r²SCAN+rVV10 run on Bi3Fe(100) (space group Pnma, No. 62) finished: surface energy = 0.36 J/m²
r²SCAN+rVV10 run on CsEuYF7 (space group Cm), (100) surface (remark: may be polar) finished: surface energy = 0.56 J/m²